First-principles data

With MACE-MPA-0 (machine-learned potential), we obtain for rhombohedral LuOF (R-3m) (at the lattice parameters of DyOF) a Hill shear modulus of 48.99 GPa, an isotropic Young's modulus in the Voigt–Reuss–Hill (VRH) scheme of 124.0 GPa, an elastic stiffness coefficient c11 of 186.2 GPa, an elastic stiffness coefficient c12 of 65.24 GPa, an elastic stiffness coefficient c13 of 65.36 GPa and an elastic stiffness coefficient c33 of 87.41 GPa.
Calculations on trigonal Ac2SeTeF2 (P-3m1) with SevenNet-l3i5 (machine-learned potential) yield a Hill shear modulus of 26.66 GPa, an isotropic Young's modulus in the Voigt–Reuss–Hill (VRH) scheme of 68.64 GPa, an elastic stiffness coefficient c11 of 94.74 GPa, an elastic stiffness coefficient c12 of 38.85 GPa, an elastic stiffness coefficient c13 of 32.28 GPa and an elastic stiffness coefficient c33 of 88.54 GPa.
With PET-OMat-S (machine-learned potential), we obtain for monoclinic IrCoNi2Al4 (Cm) a Hill shear modulus of 63.21 GPa, an isotropic Young's modulus in the Voigt–Reuss–Hill (VRH) scheme of 169.2 GPa, a largest normal-mode wavenumber at the simulation cell's Brillouin-zone center of 381.8 cm-1, an energy relative to the Pmm2 ordering of 2.321 meV/atom, a Hill-averaged Poisson ratio of 0.338 and a longitudinal wave velocity of the polycrystalline aggregate of 5.710 km/s.
Calculations on orthorhombic Cd2STe (Pmc21) with PBEsol yield a Hill shear modulus of 14.76 GPa, an isotropic Young's modulus in the Voigt–Reuss–Hill (VRH) scheme of 40.30 GPa, a Hill-averaged Poisson ratio of 0.366, a longitudinal wave velocity of the polycrystalline aggregate of 3.570 km/s and a polycrystalline transverse sound velocity of 1.643 km/s.
Calculations on tetragonal SrY2Cl8 (P4/mmm) with SevenNet-l3i5 (machine-learned potential) yield a Hill shear modulus of 15.67 GPa, an isotropic Young's modulus in the Voigt–Reuss–Hill (VRH) scheme of 41.02 GPa, an elastic stiffness coefficient c11 of 91.91 GPa, an elastic stiffness coefficient c12 of 20.60 GPa, an elastic stiffness coefficient c13 of 13.45 GPa and an elastic stiffness coefficient c33 of 54.53 GPa.
Calculations on tetragonal Ta2Ni2AlIn (P-4m2) with SevenNet-l3i5 (machine-learned potential) yield a Hill shear modulus of 14.38 GPa, an isotropic Young's modulus in the Voigt–Reuss–Hill (VRH) scheme of 41.62 GPa, an elastic stiffness coefficient c11 of 154.6 GPa, an elastic stiffness coefficient c12 of 144.6 GPa, an elastic stiffness coefficient c13 of 91.76 GPa and an elastic stiffness coefficient c33 of 218.8 GPa.
Calculations on trigonal Ta3Mo2CN4 (P3m1) with PET-OMat-S (machine-learned potential) yield a Hill shear modulus of 201.3 GPa, an isotropic Young's modulus in the Voigt–Reuss–Hill (VRH) scheme of 505.7 GPa, an elastic stiffness coefficient c11 of 610.2 GPa, an elastic stiffness coefficient c12 of 202.7 GPa, an elastic stiffness coefficient c13 of 189.4 GPa and an elastic stiffness coefficient c33 of 731.9 GPa.
With PET-OMAD-S (machine-learned potential), we obtain for orthorhombic Hg3STe2 (Imm2) a Hill shear modulus of 12.87 GPa, an isotropic Young's modulus in the Voigt–Reuss–Hill (VRH) scheme of 35.24 GPa, a Hill-averaged Poisson ratio of 0.368, a longitudinal wave velocity of the polycrystalline aggregate of 2.803 km/s, a polycrystalline transverse sound velocity of 1.279 km/s and a Debye temperature ΘD from the average sound velocity of 136.2 K.
Calculations on tetragonal Mo2Ir3Zn (P4/mmm) with MACE-MPA-0 (machine-learned potential) yield a Hill shear modulus of 143.5 GPa, an isotropic Young's modulus in the Voigt–Reuss–Hill (VRH) scheme of 366.6 GPa, an elastic stiffness coefficient c11 of 541.1 GPa, an elastic stiffness coefficient c12 of 119.6 GPa, an elastic stiffness coefficient c13 of 209.0 GPa and an elastic stiffness coefficient c33 of 338.8 GPa.
Calculations on trigonal NiAl5 (P-3m1) with MACE-MPA-0 (machine-learned potential) yield a Hill shear modulus of 32.16 GPa, an isotropic Young's modulus in the Voigt–Reuss–Hill (VRH) scheme of 86.29 GPa, an elastic stiffness coefficient c11 of 127.8 GPa, an elastic stiffness coefficient c12 of 71.73 GPa, an elastic stiffness coefficient c13 of 68.10 GPa and an elastic stiffness coefficient c33 of 147.3 GPa.
Calculations on orthorhombic SnPtTe4 (Imma) with PET-OMat-S (machine-learned potential) yield a Hill shear modulus of 14.26 GPa, an isotropic Young's modulus in the Voigt–Reuss–Hill (VRH) scheme of 36.25 GPa, a Hill-averaged Poisson ratio of 0.271, a longitudinal wave velocity of the polycrystalline aggregate of 2.540 km/s, a polycrystalline transverse sound velocity of 1.424 km/s and a Debye temperature ΘD from the average sound velocity of 148.0 K.
With optB88-vdW, we obtain for monoclinic AuCoS2 (P2/c) a Hill shear modulus of 38.96 GPa, an isotropic Young's modulus in the Voigt–Reuss–Hill (VRH) scheme of 104.4 GPa, a Hill-averaged Poisson ratio of 0.340, a longitudinal wave velocity of the polycrystalline aggregate of 4.544 km/s, a polycrystalline transverse sound velocity of 2.237 km/s and a Debye temperature ΘD from the average sound velocity of 290.5 K.
Calculations on tetragonal Ti4MnAu3 (P4/mmm) with MACE-MPA-0 (machine-learned potential) yield a Hill shear modulus of 31.12 GPa, an isotropic Young's modulus in the Voigt–Reuss–Hill (VRH) scheme of 86.29 GPa, an elastic stiffness coefficient c11 of 174.0 GPa, an elastic stiffness coefficient c12 of 81.06 GPa, an elastic stiffness coefficient c13 of 122.1 GPa and an elastic stiffness coefficient c33 of 142.7 GPa.
Calculations on Ta3Co2Ga3 (P-62m) with PET-OMat-S (machine-learned potential) yield a Hill shear modulus of 64.56 GPa, an isotropic Young's modulus in the Voigt–Reuss–Hill (VRH) scheme of 171.8 GPa, an elastic stiffness coefficient c11 of 248.8 GPa, an elastic stiffness coefficient c12 of 103.2 GPa, an elastic stiffness coefficient c13 of 154.4 GPa and an elastic stiffness coefficient c33 of 203.2 GPa.
Calculations on tetragonal LaKF4 (P4/mmm) (at the lattice parameters of LaAgF4) with PBEsol+U+D3(BJ) yield a Hill shear modulus of 32.60 GPa, an isotropic Young's modulus in the Voigt–Reuss–Hill (VRH) scheme of 86.56 GPa, an elastic stiffness coefficient c11 of 162.4 GPa, an elastic stiffness coefficient c12 of 65.00 GPa and an elastic stiffness coefficient c13 of 54.61 GPa.
Calculations on K2NiF4-type Sr2HfO4 with PBEsol yield a Hill shear modulus of 76.07 GPa, an isotropic Young's modulus in the Voigt–Reuss–Hill (VRH) scheme of 191.9 GPa, an elastic stiffness coefficient c11 of 285.0 GPa, an elastic stiffness coefficient c12 of 47.65 GPa and an elastic stiffness coefficient c13 of 72.99 GPa.
With MACE-MPA-0 (machine-learned potential), we obtain for Hf2TaVCr8 (P-4m2) a Hill shear modulus of 61.26 GPa, an isotropic Young's modulus in the Voigt–Reuss–Hill (VRH) scheme of 164.9 GPa, an elastic stiffness coefficient c11 of 266.2 GPa, an elastic stiffness coefficient c12 of 121.8 GPa, an elastic stiffness coefficient c13 of 145.3 GPa and an elastic stiffness coefficient c33 of 244.1 GPa.
Calculations on rhombohedral TlAlF6 (R-3) with SevenNet-0 (machine-learned potential) yield a Hill shear modulus of 25.88 GPa, an isotropic Young's modulus in the Voigt–Reuss–Hill (VRH) scheme of 59.04 GPa, an elastic stiffness coefficient c11 of 55.75 GPa, an elastic stiffness coefficient c12 of -5.18 GPa, an elastic stiffness coefficient c13 of 23.17 GPa and an elastic stiffness coefficient c33 of 72.08 GPa.
Calculations on monoclinic HfVPd10 (C2/m) with PET-OMat-S (machine-learned potential) yield a Hill shear modulus of 66.25 GPa, an isotropic Young's modulus in the Voigt–Reuss–Hill (VRH) scheme of 175.4 GPa, a Hill-averaged Poisson ratio of 0.324, a longitudinal wave velocity of the polycrystalline aggregate of 4.678 km/s, a polycrystalline transverse sound velocity of 2.389 km/s and a Debye temperature ΘD from the average sound velocity of 320.1 K.
Calculations on InGaAl5As7 (R3m) with PET-OMAD-S (machine-learned potential) yield a Hill shear modulus of 33.84 GPa, an isotropic Young's modulus in the Voigt–Reuss–Hill (VRH) scheme of 86.36 GPa, an elastic stiffness coefficient c11 of 116.0 GPa, an elastic stiffness coefficient c12 of 41.82 GPa, an elastic stiffness coefficient c13 of 33.98 GPa and an elastic stiffness coefficient c33 of 126.3 GPa.
Calculations on tetragonal Zr2CoZn (P4/mmm) with PET-OMat-S (machine-learned potential) (remark: not the ground state) yield a Hill shear modulus of 12.64 GPa, an isotropic Young's modulus in the Voigt–Reuss–Hill (VRH) scheme of 36.57 GPa, an elastic stiffness coefficient c11 of 159.4 GPa, an elastic stiffness coefficient c12 of 90.18 GPa, an elastic stiffness coefficient c13 of 90.99 GPa and an elastic stiffness coefficient c33 of 156.5 GPa.
With PBEsol, we obtain for tetragonal BaScTe2F (P4/mmm) a Hill shear modulus of 32.45 GPa, an isotropic Young's modulus in the Voigt–Reuss–Hill (VRH) scheme of 81.31 GPa, an elastic stiffness coefficient c11 of 110.0 GPa, an elastic stiffness coefficient c12 of 29.63 GPa, an elastic stiffness coefficient c13 of 20.66 GPa and an elastic stiffness coefficient c33 of 132.6 GPa.
Calculations on Li2InAlSSe3 (P1) with PET-OMAD-S (machine-learned potential) yield a Hill shear modulus of 15.51 GPa, an isotropic Young's modulus in the Voigt–Reuss–Hill (VRH) scheme of 40.79 GPa, a Hill-averaged Poisson ratio of 0.315, a longitudinal wave velocity of the polycrystalline aggregate of 3.904 km/s, a polycrystalline transverse sound velocity of 2.030 km/s and a Debye temperature ΘD from the average sound velocity of 236.4 K.
With MACE-MPA-0 (machine-learned potential), we obtain for cubic VCd3 (Pm-3m) a Hill shear modulus of 24.15 GPa, an isotropic Young's modulus in the Voigt–Reuss–Hill (VRH) scheme of 64.11 GPa, an elastic stiffness coefficient c11 of 80.89 GPa, an elastic stiffness coefficient c12 of 52.50 GPa, an elastic stiffness coefficient c44 of 34.46 GPa and a Hill-averaged Poisson ratio of 0.328.
Calculations on Cs2Hg2Te3 (C2/m) with PET-OMat-S (machine-learned potential) yield a Hill shear modulus of 4.47 GPa, an isotropic Young's modulus in the Voigt–Reuss–Hill (VRH) scheme of 11.78 GPa, a Hill-averaged Poisson ratio of 0.317, a longitudinal wave velocity of the polycrystalline aggregate of 1.729 km/s, a polycrystalline transverse sound velocity of 0.895 km/s and a Debye temperature ΘD from the average sound velocity of 84.10 K.
Calculations on Ti3WC2N2 (R-3m) with PET-OMAD-S (machine-learned potential) yield a Hill shear modulus of 165.6 GPa, an isotropic Young's modulus in the Voigt–Reuss–Hill (VRH) scheme of 413.1 GPa, an elastic stiffness coefficient c11 of 481.3 GPa, an elastic stiffness coefficient c12 of 148.3 GPa, an elastic stiffness coefficient c13 of 186.4 GPa and an elastic stiffness coefficient c33 of 447.8 GPa.
With rVV10, we obtain for triclinic C9H8BrNS (P-1) a Hill shear modulus of 2.81 GPa, an isotropic Young's modulus in the Voigt–Reuss–Hill (VRH) scheme of 7.58 GPa and a Hill-averaged Poisson ratio of 0.348.
With PET-OMat-S (machine-learned potential), we obtain for hexagonal TiNiAl (P63/mmc) a Hill shear modulus of 45.00 GPa, an isotropic Young's modulus in the Voigt–Reuss–Hill (VRH) scheme of 121.3 GPa, an elastic stiffness coefficient c11 of 241.0 GPa, an elastic stiffness coefficient c12 of 105.1 GPa, an elastic stiffness coefficient c13 of 93.76 GPa and an elastic stiffness coefficient c33 of 156.8 GPa.
Calculations on rhombohedral Pb3CdSe2Te2 (R-3m) with GFN1-xTB (tight binding) yield a Hill shear modulus of 23.34 GPa, an isotropic Young's modulus in the Voigt–Reuss–Hill (VRH) scheme of 63.19 GPa, an elastic stiffness coefficient c11 of 98.69 GPa, an elastic stiffness coefficient c12 of 51.58 GPa, an elastic stiffness coefficient c13 of 62.78 GPa and an elastic stiffness coefficient c33 of 97.42 GPa.
With MACE-MPA-0 (machine-learned potential), we obtain for tetragonal Sc2MnAgC (P4/mmm) a Hill shear modulus of 47.18 GPa, an isotropic Young's modulus in the Voigt–Reuss–Hill (VRH) scheme of 116.9 GPa, a Hill-averaged Poisson ratio of 0.238, a longitudinal wave velocity of the polycrystalline aggregate of 4.970 km/s, a polycrystalline transverse sound velocity of 2.913 km/s and a Debye temperature ΘD from the average sound velocity of 383.1 K.
With PET-OMat-S (machine-learned potential), we obtain for Co5Cu (P2/m) a Hill shear modulus of 82.62 GPa, an isotropic Young's modulus in the Voigt–Reuss–Hill (VRH) scheme of 215.0 GPa, a Hill-averaged Poisson ratio of 0.301, a longitudinal wave velocity of the polycrystalline aggregate of 5.678 km/s, a polycrystalline transverse sound velocity of 3.029 km/s and a Debye temperature ΘD from the average sound velocity of 452.9 K.
Calculations on cubic Mg2GeSe4 (Fd-3m) with PBEsol yield a Hill shear modulus of 22.21 GPa, an isotropic Young's modulus in the Voigt–Reuss–Hill (VRH) scheme of 59.26 GPa, an elastic stiffness coefficient c11 of 82.04 GPa, an elastic stiffness coefficient c12 of 48.48 GPa, an elastic stiffness coefficient c44 of 26.79 GPa and a Hill-averaged Poisson ratio of 0.335.